Calculated properties

Q: What does RPBE ΔSCF on r2SCAN+rVV10 geometries give for an Al atom (bonded to 3 C, and to 2 Ru and Al of the surface) of intact adsorbed AlEt3 on pristine RuAl(110) (at a coverage of 1.00/nm²) (remark: its lab check passed, but had no case like this)?
A: The Al 2p3/2 core-level shift with respect to the substrate line is 0.61 eV.

Q: What does r2SCAN molecular dynamics give for one impact of a neutral 6.8 eV Xe atom on bare Pt(111) (incident at 45° from the normal, on a line that passes 0.92 Å from Pt at the top and 1.05 Å from Pt at the top, slab at 0 K, depths below the host's highest atom, negative above it) (remark: one trajectory, not a mean)?
A: The rise in potential energy 1.3 fs into the simulation is -0.06 eV, the rise in potential energy 24 fs into the simulation is -0.10 eV, the rise in potential energy 44.4 fs into the simulation is -0.12 eV, the rise in potential energy 64.9 fs into the simulation is -0.04 eV, the rise in potential energy 85.6 fs into the simulation is 0.34 eV and the rise in potential energy 107.4 fs into the simulation is 1.82 eV.

Q: What does r2SCAN+rVV10 give for Er-substituted wurtzite AlN (4.17% cation-site substitution) (zero pressure, one Al₄₆Er₂N₄₈ SQS, single-domain state) (remark: not checked against measurements)?
A: The 33 component of the piezoelectric stress tensor e is 1.57 C m⁻², the 31 component of the piezoelectric stress tensor e is -0.62 C m⁻², the 15 component of the piezoelectric stress tensor e is -0.33 C m⁻² and the effective e31 of a clamped film is -1.11 C m⁻².

Task: estimate the rev-vdW-DF2//r2SCAN+rVV10 result for the etch step (*O)2SiF2 + PF3(g) → (*O)SiF3 + *OPF2 (PF3 breaking the Si-O back bond; once the site has reacted with 1 HF) on a-SiO₂ (4.1 OH/nm²) (fourfold-coordinated Si, initially 1.57/1.58 Å from its F neighbors and 1.60/1.61 Å from its O neighbors, 1.61 Å bond dissociates, 1.45 nm² simulation cell) (remark: r2SCAN+rVV10 missed its lab check on barriers; one patch of a glass that a learned potential made; one site of one small amorphous model; the surface is metastable, as it has a lower form).
Answer: activation energy from the adsorbed state 1.89 eV, transition-state energy minus the sum of the isolated reactant energies 1.37 eV, Ea (reverse) 1.60 eV and Ea,overall (largest value of later-state energy minus earlier-state energy) 1.89 eV

Q: What does ωB97M-V/SMD//B3LYP-D4 give for the second transition state (TS2) on the pathway in which OH⁻ attacks In(OH)₂(H₂O)-PH₂ (a cluster representing InP) in water and breaks its In–P bond (3 further explicit waters, etchant at 1 mol/L, hydrolysis; at this point: H transfer)?
A: The Wiberg bond order (WBO) of the indium–phosphorus bond to the leaving group is 0.04, the IAO charge on the central In atom is 1.60 e and the q_IAO(leaving P) is -0.48 e.

Q: What does r2SCAN give for La₂Cu₂In [#127] (after r2SCAN structural relaxation)?
A: The ρλ along the a axis at constant λ is 21.3 ×10⁻¹⁶ Ω m², the product of bulk resistivity and electron mean free path for current along c, with constant mean free path is 13.7 ×10⁻¹⁶ Ω m² and the ρ0λ from the directionally averaged conductivity in the constant-mean-free-path approximation is 18.0 ×10⁻¹⁶ Ω m².

Q: What does LDA give for HfO₂:(In,Nb) in the polar Pca2₁ phase, on 3.12% and 3.12% of cation sites respectively (0 GPa, one Hf₃₀InNbO₆₄ quasirandom supercell, lowest of the unconstrained ferroelectric switching paths found, 32 formula units) (remark: not checked against measurements)?
A: The transition-state energy for polarization switching, relative to the initial polar state is 59.1 meV per formula unit.

Q: What does r2SCAN+rVV10 give for a freestanding AlN thin film with (112̄0) orientation and 5 cation layers derived from the wurtzite structure (P63mc) (unpassivated) (remark: not checked against measurements)?
A: The average bond length of 3-fold coordinated surface N is 1.81 Å and the mean QTAIM charge of surface N with 3 nearest-neighbour cations is -2.35 e.

Q: What does rev-vdW-DF2 give for the reaction CH3N(CH3)CH2CN(CH3)CH3* + O* → CH3N(CH2)CH2CN(CH3)CH3* + OH* on Ni(111) (remark: close to its periodic image, so may depend on the cell's size)?
A: The TS C···H distance (bond cleavage) is 1.47 Å, the r(H···O) of the newly forming bond in the transition structure is 1.22 Å, the magnitude of the imaginary frequency at the transition state in the rigid-slab approximation is 1479 cm^-1, the net adsorbate charge at the transition state from Bader analysis is -1.08 e and the change in forward activation energy on including zero-point energy is -0.19 eV.

Q: What does r2SCAN+rVV10 give for the etch step CHF3(g) → CF2 (near the surface, with no covalent bond to it) + F (on 1 Sn) + H (on 1 O) (CHF3 breaking its C-F bond) on bare rutile SnO2(110) (1.29 nm² cell) (remark: sensitive to the slab's thickness)?
A: The slab valence band maximum (VBM) including surface states, relative to vacuum, before reaction is -7.83 eV, the slab conduction band minimum (CBM) including surface states, relative to vacuum, before reaction is -6.43 eV and the transition-state shift in the cell's outward dipole moment, referenced to the surface before the step is 0.25 e Å.

Q: What does r2SCAN+rVV10 give for polar orthorhombic (Pca21) ZrO2 with Sb on 12.5% of the cation sites and compensating vacancies on 3.12% of the O sites (stress-free, one quasi-random Zr28Sb4O62 cell)?
A: The V per cation is 34.75 Å3 and the average polar distortion amplitude per anion, measured from the fluorite positions is 0.233 Å.

Q: What does HSE06 on r2SCAN geometries give for an O atom (bonded to 2 In and 1 Zn; 3.83 Å from the defect) at interstitial H (charge -1; as a hydroxyl; nearest metals Zn at 2.6 Å, Zn at 2.7 Å, In at 2.7 Å, Ga at 3.1 Å and Ga at 3.3 Å) in amorphous InGaZnO4 (remark: such values missed their lab check; a learned potential made the glass; metals trap two of the electrons, and in HSE06 such forms are almost never as stable as charge +1; includes a lasting rearrangement of the glass)?
A: The ¹⁷O NMR quadrupolar coupling parameter C_Q is 5.96 MHz.

Q: What does r2SCAN+rVV10 give for a Si dangling bond (backed by two Si and one O) near the interface of Al2O3 on Si(001) (0.6 Å into the Si from interface 1, the upper (001) face of Si against Al2O3, total charge 0, reaction: Si• + H2 → Si-H + H) (remark: one path at one site in one model; the released atom ends up bonded, not free; may include a change elsewhere in the stack; the same calculation in HSE06 missed its lab check)?
A: The EIS − E(DB⁰) − E(H₂, gas) is 0.02 eV, the transition-state energy relative to the isolated neutral dangling bond and gas-phase H₂ is 0.87 eV and the reaction energy ΔEr with non-interacting reactants and non-interacting products is 1.21 eV.

Q: What does r2SCAN give for an O atom (bonded to 2 Ga and 1 Zn; 2.75 Å from the defect) at an O vacancy holding two H (charge +2; as one H on metal and a hydroxyl; the missing O was bonded to 3 Ga; nearest metals Ga at 1.6 Å, Ga at 2.0 Å, Ga at 2.3 Å, Zn at 3.1 Å and Ga at 3.2 Å) in amorphous gallium zinc oxide with an atomic Ga:Zn ratio of 2:1 (remark: not checked against measurements; a learned potential made the glass; without the cell's charged background, about 0.2 eV higher per unit of positive charge; with the core hole its sign may differ)?
A: The O 1s BE shift (initial state only) vs. mean O BE of the defect-free film is -0.03 eV and the ΔEB(O 1s, initial state) with respect to the same site in the defect-free cell is 0.05 eV.

Task: estimate the r2SCAN result for the point defect Siᵢ in beta-Si₃N₄ [#176] (q = -2).
Answer: Bader charge on a single Si atom at 0.0 Å from the defect centre -0.62 e, Bader charge on a single N atom at 2.2 Å from the defect centre -2.28 e, mean Bader charge on the 2 Si atoms in the lower-valued of 2 groups at 2.4 Å from the defect centre 2.76 e, net Bader charge of one silicon atom located 2.4 Å from the center of the defect, for the higher-valued of 2 kinds of site there 2.87 e, Bader charge on a single N atom at 2.5 Å from the defect centre -2.28 e and Bader charge on a single Si atom at 2.6 Å from the defect centre 3.05 e

Q: What does ωB97X-D3(BJ) give for gaseous Mo(CO)(N2)⁺ (sextet, cation of: carbonyl(dinitrogen)molybdenum)?
A: The Hirshfeld charge on Mo is 0.61 e, the Hirshfeld (stockholder) charge of bound CO is 0.19 e, the Hirshfeld charge on the dinitrogen ligand is 0.20 e, the Hirshfeld ρs(Mo) is 4.64, the integrated spin density on the CO ligand (Hirshfeld partitioning) is 0.24 and the Hirshfeld spin population on the dinitrogen ligand is 0.12.